- gaseous In(vinyl), name: vinylindium: ωB97X-D3(BJ) Hirshfeld charge of the indium atom 0.30 e, Hirshfeld charge of the vinyl ligand -0.30 e
- isolated Ir adatom on Rh(110): transition-state theory on r2SCAN+rVV10 with PBEsol's prefactor (remark: this method missed its lab check on barriers; functionals disagree on its spin; the slab's magnetism may be an artefact) single-path hopping rate in the most favorable direction at 25 °C 0.12 s⁻¹, single-path hopping rate in the most favorable direction at 100 °C 49 s⁻¹, single-path hopping rate in the most favorable direction at 250 °C 48000 s⁻¹, single-path hopping rate in the most favorable direction at 400 °C 2.2e+06 s⁻¹
- near-interface Si vacancy in Si3N4/Si(001), depth 1.1 Å in Si (interface 2), 2 N + 2 Si coordination: TASK (remark: one site in one model; includes a wider rearrangement of the stack; the same calculation in HSE06 missed its lab check) +2/-1 trap level above the silicon valence band edge 0.37 eV, -1/-2 trap level above the silicon valence band edge 0.71 eV
- Ti5Si3 (pentatitanium trisilicide) in P6_3/mcm, chemical (antisite) disorder, long-range order parameter S = 0.76, with 1 fully ordered and 0 fully disordered: PBEsol RMS atomic displacement from lattice sites 0.34 Å, largest principal strain against the perfect crystal at equal volume (in any cell, uncertain by up to 2 points) 1.7 %
- 4H-carborundum, N atom occupying a C lattice site (N_C), 4H, hex. C site, net charge +1, 1E+20 defects/cc, excl. free-carrier scattering, orientation avg.: HSE06 (partly with r2SCAN force constants) + T-matrix and Boltzmann transport (remark: the same calculation in r2SCAN missed its lab check on dopants that give free carriers) LTC at 300 K with the defect modelled solely by its mass difference ΔM 470 W m-1 K-1
- clean copper (111) surface, reaction C5H9O2* + H2O → tBuCOOH + OH* at a full inhibitor layer of pivalic acid (bound by tBuCOOH → C5H9O2* + ½ H2; 3.4 per nm²), surface cell area 1.48 nm²: r2SCAN+rVV10 (remark: this method missed its lab check on layers' densities and losses; a higher saddle may lie on the way) ETS − EIS, with the adsorbed state as initial state (IS) 0.84 eV, TS energy relative to separated reactants -0.35 eV
- gas-phase reaction Ti(iPr)4 → TiH(iPr)3 + propene: PBE0-D3(BJ) magnitude of the imaginary frequency at the transition state 69 cm-1, breaking C-H bond length in the transition state 2.129 Å, breaking Ti-C bond length in the transition state 2.646 Å, interatomic distance between titanium and hydrogen in the transition state, for the bond that forms 1.719 Å
- α-quartz silicon(IV) oxide in P3_221, As atom occupying an O lattice site (As_O), total magnetization (μB): 1 for q = 0, 0 for q = -1: HISS (remark: a lower state was found; such barriers missed their lab check, and real ones can be far lower) classical electron-capture energy barrier from the crossing of the configuration-coordinate curves, initial charge 0 1.13 eV, Marcus barrier height for electron trapping at the defect with charge 0 1.06 eV
- tetragonal strontium titanium trioxide, vacancy on the O sublattice (V_O), charge +2, on the O site with 2 Ti at 1.96 Å and 4 Sr at 2.76 Å, atom: O with 2 Ti at 1.78 to 2.08 Å and 4 Sr at 2.78 to 2.83 Å, 3.9 Å from the defect: HSE06 ΔSCF on r2SCAN geometries (remark: such values missed their lab check) O 1s BE shift referenced to the same crystallographic site in the pristine host 0.84 eV, O 1s XPS chemical shift vs. the mean of all oxygen sites in the defect-free crystal 0.85 eV
- amorphous InGaZnO4 with 6.9 OH per nm², reaction O-H* + O-W(NtBu)2(NMe2)* → (O)2W(NtBu)2* + HNMe2 (later ligand exchange; following O-H* + W(NtBu)2(NMe2)2 → O-W(NtBu)2(NMe2)* + HNMe2; the grafted W is bonded to one O and one OH of the surface), 1.16 nm² cell: r2SCAN+rVV10 (remark: not checked against measurements; includes a rearrangement after desorption; one patch of a glass that a learned potential made) product desorption energy -0.24 eV
- gas-phase ion-pair formation e⁻ + Ru(EtCp)Et(CO) → Ru(EtCp)Et⁻ + CO⁺ + e⁻: PBE0-D3(BJ)//ωB97X-D3(BJ) (remark: not checked against measurements) thermodynamic threshold energy at 0 K 15.95 eV
- sinoite (disilicon dinitride oxide), B atom occupying a Si lattice site (B_Si), q = 0, S = 1/2, approximately C1 symmetry: r2SCAN on HSE06 geometries combined contribution of all boron atoms to the net spin magnetisation -0.02 electrons, combined contribution of all nitrogen atoms to the net spin magnetisation 0.91 electrons, combined contribution of all oxygen atoms to the net spin magnetisation 0.11 electrons, combined contribution of all silicon atoms to the net spin magnetisation 0.00 electrons
- dissociative electron attachment to gas-phase IrF yielding F⁻ and Ir: B2GP-PLYP-D3(BJ)//ωB97X-D3(BJ) (remark: not checked against measurements; includes a large, rough spin-orbit shift) thermodynamic threshold energy at 0 K 0.64 eV
- vacancy of oxygen at the 180-degree domain wall on (010) in polar orthorhombic (Pca21) Hf0.5Zr0.5O2, tetragonal pattern preserved, polar layers aligned, layered cation ordering along c, charge state +2, defect at (0.25, 0.75, 0.25) in the nonpolar parent cell, 3-fold coordinated O site, one defect per 53 Å² of wall area: r2SCAN on r2SCAN+rVV10 geometries (remark: not checked against measurements; the wall slides freely from some places; the wall is held partway through a step, so it depends on the defects' spacing; uncorrected for its images' field, which can attract the wall) energy of attraction between the defect and the domain wall (negative if they repel) 0.502 eV
- loss of one F atom from adsorbed CF3 to the Co(0001) surface, leaving CF2* and F*: harmonic transition-state theory on RPBE//rev-vdW-DF2 log10(k1/s⁻¹), forward step, T = 200 °C 9.8, log10(k1/s⁻¹), forward step, T = 300 °C 10.4, log10(k1/s⁻¹), forward step, T = 400 °C 10.8, log₁₀(k_−1/s⁻¹), reverse step, per site with θ = 1 for each reacting adsorbate, T = 300 °C 6.1
- amorphous In-Ga-Zn oxide (In:Ga:Zn = 5:1:3), O atom (bonded to 2 In and 2 Zn; 3.85 Å from the defect) at interstitial H (charge +1; as a hydroxyl; nearest metals Zn at 2.2 Å, Ga at 2.4 Å, In at 2.5 Å, In at 2.8 Å and In at 2.9 Å): r2SCAN (remark: such values missed their lab check; a learned potential made the glass) ¹⁷O quadrupolar coupling constant C_Q 2.03 MHz, quadrupolar asymmetry parameter ηQ 0.49
- gas-phase reaction Hf(NMe2)4(py) → Hf(NMe2)4 + pyridine, py: pyridine: a collision-limit estimate on ωB97M-V//PBE0-D3(BJ) (remark: not checked against measurements) maximum possible log10 k∞ at 200 °C, k∞ in s⁻¹ 12.9
- β-phase Si3N4 (0001) surface functionalized with NH2 at 6.0 groups/nm² and NH at 6.0 groups/nm², etch step (*N)2(*NH)GeF + HCl(g) → (*N)2GeClF···*NH2 (HCl adding across the Ge-N back bond (to *NH); Ge in place of the reacting Si atom), cell area 1.50 nm²: transition-state theory on HSE06-D3(BJ)//r2SCAN+rVV10 with a ωB97M-V cluster correction (remark: r2SCAN+rVV10 missed its lab check on barriers; a higher saddle may lie on the way) log10 of the rate of passage through the TS in s⁻¹ per free site from the gas-phase reactant at 1 Torr and 250 °C -1.5, log10 of the rate of passage through the TS in s⁻¹ per free site from the gas-phase reactant at 1 Torr and 600 °C 0.2
- a-Al2O3 (7.2 OH/nm²), reaction C6H5S* + H2 → PhSH + H* at a full inhibitor layer of benzenethiol (bound by PhSH + OH* → C6H5S* + H2O; 2.7 per nm²), cell footprint 1.11 nm², gas pressure set to 10 Pa: transition-state theory on rev-vdW-DF2//r2SCAN+rVV10 (remark: r2SCAN+rVV10 missed its lab check on layers' densities and losses; a higher saddle may lie on the way; includes a surface proton's move; one patch of a glass that a learned potential made; other bonds change too; the loss may only thin the layer; the reference surface relaxed to a lower form; the slab has a lower form) log₁₀ of the net reaction rate per surface site (s⁻¹) at 150 °C, side reactions ignored -13.5, log₁₀ of the net reaction rate per surface site (s⁻¹) at 250 °C, side reactions ignored -10.5, log₁₀ of the net reaction rate per surface site (s⁻¹) at 350 °C, side reactions ignored -8.4, log₁₀ of the net reaction rate per surface site (s⁻¹) at 450 °C, side reactions ignored -7.0
- additional nickel atom in the amorphous CaMgSi2O6 matrix, lowest-energy site per supercell, averaged over supercells: r2SCAN+rVV10 on r2SCAN geometries (remark: not checked against measurements; a learned potential made the glass; charge or spin leaves the guest in some cells; inside a band) (+2/+3) defect level above the top of the valence band -0.53 eV
- clean Mo(110) vs. amorphous SiO2 with 4.1 OH/nm², initial uptake of MoCl5 after the inhibitor trichloro(propyl)silane (100 Pa; a layer with a one-molecule gap in each cell wherever it stays), precursor gas at 10 Pa: transition-state theory on optB88-vdW//r2SCAN+rVV10 (no better than guessing on published processes) (remark: r2SCAN+rVV10 missed its lab check on sticking probabilities; first steps on ideal surfaces, not a film's selectivity; one patch of a glass that a learned potential made; the slab has a lower form; this approach missed its lab check on selectivity; uptake on Mo(110) may be too high; uptake on SiO2 may be too low) log10 uptake rate on Mo(110) minus log10 uptake rate on SiO2 at 250 °C 0.0, log10 uptake rate on Mo(110) minus log10 uptake rate on SiO2 at 400 °C 0.4
- aqueous conversion of [Hg(NH3)(H2O)5]²⁺ (distorted octahedral, singlet) to [Hg(NH3)(H2O)4]²⁺ (trigonal bipyramidal, singlet), stoichiometry completed with H₂O(l): PBE0-D3(BJ)/SMD//B3LYP-D4 with no outer waters (remark: not checked against measurements) standard Gibbs energy change (ΔG°, 25 °C) -0.1 kJ mol⁻¹
- fluorinated beta-Ga2O3(010), 11.6 F/nm², reaction Ga* + 3 F* + THF(g) → Ga vacancy + GaF3(THF)(g) at a top Ga atom (originally bonded to 3 F and 2 O), 1.37 nm² supercell: ωB97M-V//r2SCAN+rVV10 (remark: not checked against measurements; the surface is metastable, as it has a lower form) overall energy of reaction per atom etched 3.44 eV
- a-In-Ga-Zn-O (In:Ga:Zn = 3:2:1) containing an H_i defect, sample #2, 174 atoms: HISS + transition-state theory with r2SCAN prefactors (remark: a learned potential made the glass; the activation energy is too high, to judge by measurements) log10(D [cm²/s]) (q = +1, T = 100 °C) -15.8, log10(D [cm²/s]) (q = +1, T = 200 °C) -12.8, log10(D [cm²/s]) (q = +1, T = 300 °C) -10.8, log10(D [cm²/s]) (q = +1, T = 400 °C) -9.5